Calculated properties

According to BLYP, Co3In2Te2 (R-3m) (no spin) (remark: doubtful: it includes the strain energy of another functional's geometry) has a ΔE vs. the FM-initialized calculation of 48.42 meV per Co atom.

According to DFT (PBE), hexagonal lutetium cobalt boride (LuCo4B) (P6/mmm) (NM calculation) (remark: doubtful: it includes the strain energy of another functional's geometry) has a ΔE vs. the FM-initialized calculation of 56.46 meV per Co atom.

According to AM05, cubic SrCoO3 (magnetic moments reversed on every other (111) plane) (remark: doubtful: it includes the strain energy of another functional's geometry) has a ΔE vs. the FM-initialized calculation of 326.7 meV per Co atom.

According to DFT (PBEsol), antiperovskite MgCCo3 (Pm-3m) (no spin) (remark: doubtful: it includes the strain energy of another functional's geometry) has a ΔE vs. the FM-initialized calculation of 9.48 meV per Co atom.

According to DFT-LDA, hexagonal Nb-W-Co compound NbWCo6 (P-6m2) (magnetic moments reversed on every other (0001) plane) (remark: doubtful: it includes the strain energy of another functional's geometry) has a ΔE vs. the FM-initialized calculation of -3.91 meV per Co atom.

At the DFT-LDA level, Co3Pd2 (I4/mmm) (no spin) (remark: doubtful: it includes the strain energy of another functional's geometry) shows a ΔE vs. the FM-initialized calculation of 289.7 meV per Co atom.

At the WC level, shandite-type Co3Sn2S2 (NM calculation) (remark: doubtful: it includes the strain energy of another functional's geometry) shows a ΔE vs. the FM-initialized calculation of 8.58 meV per Co atom.

At the DFT (PBEsol) level, L10 CoPt (P4/mmm) (magnetic moments reversed on every other (001) plane) (remark: doubtful: it includes the strain energy of another functional's geometry) shows a ΔE vs. the FM-initialized calculation of 29.19 meV per Co atom.

According to r2SCAN meta-GGA, hexagonal cobalt silicide (Co7Si4) (P-6m2) (NM calculation) (remark: doubtful: it includes the strain energy of another functional's geometry) has a ΔE vs. the FM-initialized calculation of 67.94 meV per Co atom.

According to DFT (PBE), monoclinic Co-Ag-Pd compound Co2AgPd (P2/m) (NM calculation) (remark: doubtful: it includes the strain energy of another functional's geometry) has a ΔE vs. the FM-initialized calculation of 447.1 meV per Co atom.

At the r2SCAN meta-GGA level, cubic cobalt silicide (Co2Si) (Fm-3m) (NM calculation) (remark: doubtful: it includes the strain energy of another functional's geometry) shows a ΔE vs. the FM-initialized calculation of 5.94 meV per Co atom.

At the LAK level, hexagonal hafnium cobalt phosphide (Hf2Co12P7) (P-6) (NM calculation) (remark: doubtful: it includes the strain energy of another functional's geometry) shows a ΔE vs. the FM-initialized calculation of 112.4 meV per Co atom.

According to r2SCAN+rVV10, orthorhombic CoSO4 (Cmcm) (NM calculation) (remark: doubtful: it includes the strain energy of another functional's geometry) has a ΔE vs. the FM-initialized calculation of 1597 meV per Co atom.

At the RPBE level, orthorhombic cobalt palladium boride (Co3PdB2) (Fmm2) (NM calculation) (remark: doubtful: it includes the strain energy of another functional's geometry) shows a ΔE vs. the FM-initialized calculation of 72.14 meV per Co atom.

At the DFT (PBE) level, Co-åkermanite (Ca2CoSi2O7) (NM calculation) shows a ΔE vs. the FM-initialized calculation of 1804 meV per Co atom.

According to WC, hexagonal Co-Zn compound CoZn (P6/mmm) (NM calculation) (remark: doubtful: it includes the strain energy of another functional's geometry) has a ΔE vs. the FM-initialized calculation of 133.2 meV per Co atom.

At the PBE+U level, orthorhombic Cs2CoSiO4 (Cmc21) (magnetic moments reversed on every other (001) plane) (remark: doubtful: it includes the strain energy of another functional's geometry) shows a ΔE vs. the FM-initialized calculation of -0.92 meV per Co atom.

At the r2SCAN+rVV10 level, Co4N (Pm-3m) (no spin) (remark: doubtful: it includes the strain energy of another functional's geometry) shows a ΔE vs. the FM-initialized calculation of 509.6 meV per Co atom.

At the DFT-LDA level, rhombohedral Co2OS (R-3m) (NM calculation) (remark: doubtful: it includes the strain energy of another functional's geometry) shows a ΔE vs. the FM-initialized calculation of -2.30 meV per Co atom.

According to r2SCAN meta-GGA, trigonal ordered Ta0.25Nb0.75Co2 (P3m1) (NM calculation) (remark: doubtful: it includes the strain energy of another functional's geometry) has a ΔE vs. the FM-initialized calculation of 67.90 meV per Co atom.

At the DFT-LDA level, WCo2Al (Fm-3m) (spins alternating (111) planes) (remark: doubtful: it includes the strain energy of another functional's geometry) shows a ΔE vs. the FM-initialized calculation of 18.43 meV per Co atom.

According to WC, beta-Co (magnetic moments reversed on every other (111) plane) (remark: doubtful: it includes the strain energy of another functional's geometry) has a ΔE vs. the FM-initialized calculation of 178.1 meV per Co atom.

According to PBEsol0, CoTa2O6 (P42/mnm) (spins alternating (001) planes) (remark: doubtful: it includes the strain energy of another functional's geometry) has a ΔE vs. the FM-initialized calculation of 0.60 meV per Co atom.

According to DFT (PBE), monoclinic ordered Ba0.75Sr0.25CoO3 (Pm) (NM calculation) (remark: doubtful: it includes the strain energy of another functional's geometry) has a ΔE vs. the FM-initialized calculation of 119.8 meV per Co atom.

At the DFT (PBE) level, LiCoF4 (P21/c) (no spin) (remark: doubtful) shows a ΔE vs. the FM-initialized calculation of -25.77 meV per Co atom.

According to LDA+U, trigonal lithium cadmium cobalt fluoride (LiCdCoF6) (P-31c) (NM calculation) (remark: doubtful: it includes the strain energy of another functional's geometry) has a ΔE vs. the FM-initialized calculation of -661.4 meV per Co atom.

According to DFT-LDA, Co3Zn2 (R-3m) (no spin) (remark: doubtful: it includes the strain energy of another functional's geometry) has a ΔE vs. the FM-initialized calculation of 13.17 meV per Co atom.

At the rSCAN level, CdCoF4 (Cmmm) (spins alternating (010) planes) (remark: doubtful: it includes the strain energy of another functional's geometry) shows a ΔE vs. the FM-initialized calculation of -5.67 meV per Co atom.

According to AM05, cubic ordered Ta0.5Nb0.5Co2 (F-43m) (NM calculation) (remark: doubtful: it includes the strain energy of another functional's geometry) has a ΔE vs. the FM-initialized calculation of 1.59 meV per Co atom.

At the DFT (PBEsol) level, hexagonal Co-Ag compound CoAg (P-6m2) (NM calculation) shows a ΔE vs. the FM-initialized calculation of 321.6 meV per Co atom.